Calculated properties

- TiN(111)/monoclinic HfO2(001)/TiN(111) capacitor, Ti atom (bonded to 3 N at 2.00 to 2.14 Å and 3 O at 2.03 to 2.17 Å; bonded to the added O; in the electrode's outer plane) at interstitial O (0.9 Å outside the electrode's outer plane) in a stack: PBEsol ΔSCF on r²SCAN geometries (remark: atoms' shifts narrowly missed their lab check; one small model of the interface) Ti 2p3/2 XPS peak position in binding energy (EF = 0, calibrated to one measured peak) 455.48 eV, EB(Ti 2p) − mean EB(Ti 2p, defect-free electrode interior) -0.16 eV, Ti 2p initial-state shift with respect to the average binding energy in the electrode interior of the defect-free stack -0.03 eV, final-state (FS) part of the titanium 2p photoemission shift from the average line inside the electrode before the defect is introduced -0.13 eV
- hydroxylated (001) face of anatase-phase TiO2 bearing 4.7 terminal OH groups per square nanometer, surface Ti atom (bonded to 5 O, and to O of the adsorbate; 1.6 Å below the adsorbate-free surface's top heavy atom) beside the adsorbed product of the step O-Ti(NMe2)3* + O3 → O-Ti(NMe2)2(NMeCH2-OOOH)* (earlier: Ti(NMe2)4 binds at O-H and loses NMe2 as HNMe2), surface coverage 0.78 nm⁻²: HSE06 ΔSCF on r²SCAN+rVV10 geometries (remark: its lab check passed, but had no case like this; the real surface's full reconstruction is left out; its calibration, in a metal, may not carry over; the product may have lower forms; less sure, as electrons probably drifted into a level that the hole pulls down; less sure for a transition metal in a compound) Ti 2p3/2 core-level binding energy (CLBE, from the surface's pre-adsorption vacuum level, aligned to one measured peak) 463.76 eV
- bare TiN(100), surface Ti atom (bonded to 5 N, and to I of the adsorbate; level with the adsorbate-free surface's top heavy atom; one of 4 alike) beside intact adsorbed SiI4, coverage 0.86 per nm²: RPBE ΔSCF on r²SCAN+rVV10 geometries (remark: its lab check passed, but had no case like this; partly dissociated, with a bond stretched by over 18%; its calibration, in a metal, may not carry over; at best metastable, as a reacted form is lower) Ti 2p3/2 core-level binding energy (CLBE, Fermi-level reference, aligned to one measured peak) 455.02 eV
- bare Mo(110), Ti atom (in C4H12N2Ti; bonded to 2 N, and to 2 Mo of the surface) of the adsorbed product of the step Ti(NMe2)3* → Ti(NMe2)2* + NMe2* (earlier: Ti(NMe2)4 dissociates at its bond to NMe2), coverage 0.89 per nm²: r²SCAN ΔSCF on r²SCAN+rVV10 geometries (remark: its lab check passed, but had no case like this; its calibration, in a metal, may not carry over; the product may have lower forms; less sure for a transition metal in a compound) Ti 2p3/2 core-level binding energy (CLBE, Fermi-level reference, aligned to one measured peak) 453.76 eV
- pristine (001) facet of C54-type TiSi2, surface Ti atom (bonded to 8 Si, and to Cl and Si of the adsorbate; level with the adsorbate-free surface's top heavy atom; one of 2 alike) beside intact adsorbed SiCl2, surface coverage 0.64 nm⁻²: PBEsol ΔSCF on r²SCAN+rVV10 geometries (remark: its lab check passed, but had no case like this; the thin slab distorts; the surface is metastable, as it has a lower form; its calibration, in a metal, may not carry over; at best metastable, as a reacted form is lower) Ti 2p3/2 core-level binding energy (CLBE, Fermi-level reference, aligned to one measured peak) 453.82 eV
- clean (-111)-oriented monoclinic ZrO2 surface, Ti atom (in C9H21O3Ti; bonded to 3 O, and to 2 O of the surface) of reacted Ti(OiPr)4 (split into C9H21O3Ti (on O and Zr) and C3H7O (on Zr)), surface coverage 0.56 nm⁻²: PBEsol ΔSCF on r²SCAN+rVV10 geometries (remark: its lab check passed, but had no case like this; its calibration, in a metal, may not carry over; other products may be lower; less sure, as electrons probably drifted into a level that the hole pulls down; less sure for a transition metal in a compound) Ti 2p3/2 core-level binding energy (CLBE, from the surface's pre-adsorption vacuum level, aligned to one measured peak) 462.29 eV
- clean Ti(0001) surface, surface Ti atom (bonded to 9 Ti, and to N of the adsorbate; level with the adsorbate-free surface's top heavy atom) beside the adsorbed product of the step N2H4 → NHNH2* + H* (N2H4 dissociates at a bond to H), surface coverage 0.84 nm⁻²: RPBE ΔSCF on r²SCAN+rVV10 geometries (remark: its lab check passed, but had no case like this; the product may have lower forms) Ti 2p3/2 core-level binding energy (CLBE, Fermi-level reference, aligned to one measured peak) 453.78 eV, Ti 2p3/2 chemical shift referenced to the substrate's own Ti 2p3/2 line 0.04 eV
- orthorhombic Hf0.5Zr0.5O2 thin film between (111)-oriented TiN electrodes, with 5.6 additional oxygen atoms per square nanometer, Ti atom (bonded to 3 N at 1.98 to 2.11 Å, 2 O at 2.15 to 2.17 Å and 1 Cl at 2.35 Å; bonded to the added Cl; in the electrode's outer plane that the polarization points towards) at Cl on O's site (1.5 Å into the orthorhombic Hf0.5Zr0.5O2 from the electrode's outer plane that the polarization points towards) in a stack: r²SCAN ΔSCF (remark: atoms' shifts narrowly missed their lab check; one small model of the interface; the oxide has a head-to-head domain wall) Ti 2p3/2 XPS peak position in binding energy (EF = 0, calibrated to one measured peak) 454.52 eV, EB(Ti 2p) − mean EB(Ti 2p, defect-free electrode interior) -0.64 eV